Formula & Space group & System & Theory & Result \\
\hline
orthorhombic GeSiSbP3 & Pnma & temperature: 300, bands: hse06, carriers: holes, doping: 19 & strained cells' levels (r²SCAN, without spin-orbit coupling) & deformation potential constant for holes 2.6 eV \\
orthorhombic Rb2PtSe2 & Immm & temperature: 300, bands: hse06, carriers: holes, doping: 19 & strained cells' levels (r²SCAN, without spin-orbit coupling) & deformation potential constant for holes 1.1 eV \\
tetragonal InTiTaO6 & P42nm & temperature: 300, bands: hse06, carriers: holes, doping: 19 & strained cells' levels (r²SCAN, without spin-orbit coupling) & deformation potential constant for holes 1.5 eV \\
wurtzite zinc(II) sulfide & P63mc & temperature: 300, bands: hse06, carriers: holes, doping: 19 & strained cells' levels (r²SCAN, without spin-orbit coupling) & deformation potential constant for holes 2.0 eV \\
rhombohedral beryllium orthosilicate & R-3 & temperature: 300, bands: hse06, carriers: holes, doping: 19 & strained cells' levels (r²SCAN, without spin-orbit coupling) & deformation potential constant for holes 2.4 eV \\
orthorhombic CsCuO2 & Cmcm & - & strained cells' levels (r²SCAN, without spin-orbit coupling) & deformation potential constant for holes 1.2 eV \\
rhombohedral SnGeTe2 & R3m & temperature: 600, bands: hse06, carriers: holes, doping: 19 & strained cells' levels (r²SCAN, without spin-orbit coupling) & deformation potential constant for holes 3.2 eV \\
tetragonal thorium oxide sulfide & P4/nmm & temperature: 300, carriers: holes, doping: 19 & DFT (r2SCAN) & deformation potential constant for holes 1.6 eV; clamped-ion permittivity ε∞ used for AMSET transport calculations 6.7; static permittivity entered in the AMSET transport calculation 24.8; effective polar optical phonon energy ħω_po 49 meV; longitudinal modulus M passed to AMSET 235 GPa \\
tetragonal CuAlI4 & I-4 & temperature: 300, bands: hse06, carriers: holes, doping: 19 & strained cells' levels (r²SCAN, without spin-orbit coupling) & deformation potential constant for holes 0.6 eV \\
2H-molybdenum sulfoselenide & - & temperature: 300, bands: hse06, carriers: holes, doping: 19 & strained cells' levels (r²SCAN, without spin-orbit coupling) & deformation potential constant for holes 3.8 eV \\